Calculated properties

Compound	Space group	Case	Functional	Remark	Result
[Ni(S2O3)(H2O)5] dissolved in water	-	octahedral, triplet, ligand bound by 1 S; ligand, in any protonation state: thiosulfate	ωB97M-V/SMD//B3LYP-D4 with no outer waters	-	HOMO level -8.632 eV; LUMO energy level (E_LUMO, potentially a diffuse state) 0.485 eV; Gibbs energy of solvation in a continuum solvent -286.0 kJ mol⁻¹; dipole magnitude 26.90 D
the gas-phase dissociative electron attachment e⁻ + SiF2(OtBu) → SiF(OtBu)⁻ + F	-	-	ωB97M-V//ωB97X-D3(BJ)	not checked against measurements	thermochemical reaction threshold ΔE(0 K) 4.50 eV
monoclinic HfO2	#14	point defect Br_O, O site, CN = 3 (Hf), d_avg = 2.08 Å, M = 0 μB (q = +3), 1 μB (q = +2)	HISS	it has rearranged away from the named sites; one charge is never the lowest (negative U); this method missed its lab check	(3+/2+) defect level above the top of the valence band 1.60 eV; (3+/2+) defect level below the bottom of the conduction band 4.97 eV
pristine tungsten (110) substrate	-	surface W atom (bonded to 10 W, and to I of the adsorbate; level with the adsorbate-free surface's top heavy atom; one of 4 alike) beside intact adsorbed HfI4, coverage = 0.88/nm2	r2SCAN on r2SCAN+rVV10 geometries	partly dissociated, with a bond stretched by over 18%	ground-state q_Bader(W) 0.04 e; Bader charge on W in the core-hole state, including the charge of the hole -0.54 e
Cl on N's site in free-standing monolayer h-BN	-	-	HSE06	depends on the cell's size; a lower bound, as the guest's own compounds aren't counted; not checked against measurements	formation energy at q = 0 under boron-rich conditions with Cl2 gas as the chlorine source 2.06 eV; formation energy at q = 0 under nitrogen-rich conditions with Cl2 gas as the chlorine source 4.73 eV
clean (0001) surface of ruthenium	-	bis(ethylcyclopentadienyl)ruthenium adsorbed on a full inhibitor layer of CF3COOH (bound by CF3COOH → C2O2F3* + ½ H2; 6.3 per nm²), simulation cell cross-section 1.57 nm²	transition-state theory on optB88-vdW//r2SCAN+rVV10	not checked against measurements; with estimated vibrations	Arrhenius desorption activation energy of the intact molecule at 250 °C 0.97 eV; lg(k_des/s⁻¹), molecular desorption, T = 150 °C 6.7; lg(k_des/s⁻¹), molecular desorption, T = 250 °C 8.9; lg(k_des/s⁻¹), molecular desorption, T = 350 °C 10.4
molecular O2 at an interstitial site in a-In-Zn-O (In:Zn atomic ratio 5:1)	-	site beside a cavity, triplet O2 when q = 0, no metal–O bond at either end, n-type limit with E_F at the CBM, vs. O2 gas	DD-PBE0	a learned potential made the glass; not checked against measurements, and a related check on crystals missed; without dispersion; one site in one model	formation energy in charge state 0 1.51 eV; formation energy in charge state -1 1.12 eV; formation energy in charge state -2 0.84 eV
dissociative electron attachment to gas-phase W(CO)3(PH3) producing W(CO)3⁻ and PH3	-	-	PBE0-D3(BJ)//ωB97X-D3(BJ)	not checked against measurements	thermochemical reaction threshold ΔE(0 K) -0.19 eV
reactant complex of the gas-phase protolysis WH2Cp2 + HCOOH → WH2(HCOO)Cp + CpH	-	multiplicity = 1	ωB97X-D3(BJ)	-	r(H–C) for the bond made in the reaction 2.74 Å; MBO(H–C) for the bond formed during the reaction 0.00
amorphous In-Ga-Zn-O (In:Ga:Zn = 3:2:1)	-	O atom (neighbours Ga at 1.93 Å (which has 4 O), In at 2.25 Å (6 O), Zn at 2.25 Å (5 O), In at 2.32 Å (5 O), In at 2.55 Å (6 O); 2.96 Å from the defect) at an O vacancy (charge +1; the missing O was bonded to 1 In, 1 Ga and 1 Zn; nearest metals In at 2.2 Å, Ga at 2.5 Å, Zn at 2.6 Å, Zn at 2.7 Å and In at 3.4 Å)	r²SCAN	not checked against measurements; a learned potential made the glass; it may ionize in a larger cell; this form is never the stable one in HSE06	isotropic ¹⁷O hyperfine constant a_iso -110 MHz; principal value of A(¹⁷O) with the smallest magnitude -106 MHz; intermediate-magnitude principal value of the ¹⁷O hyperfine tensor -107 MHz; principal value of A(¹⁷O) with the largest magnitude -118 MHz
Cl_O in the Ti3AlC(001)/a-HfO2/Ti3AlC(001) stack	-	1.9 Å from the outermost electrode layer at interface 1, site with 1 Al + 2 Hf nearest neighbours, areal density 7.2×10¹³ cm⁻²	r²SCAN	one site in one model; includes a wider rearrangement of the stack; the oxide holds a little charge at the Fermi level; only its sign was checked against measurements	ΔSBH for electrons (positive = increase in effective work function) -0.03 eV
β-Si3N4(0001) with 6.0 NH2 and 6.0 NH per nm²	-	C atom (bonded to 3 H and C; one of 2 alike) of intact adsorbed AlMe2(OiPr), coverage 0.67 per nm²	HSE06 ΔSCF on r2SCAN+rVV10 geometries	its lab check passed, but had no case like this	C 1s binding energy (referenced to the vacuum level of the adsorbate-free surface, calibrated to one measured line) 288.46 eV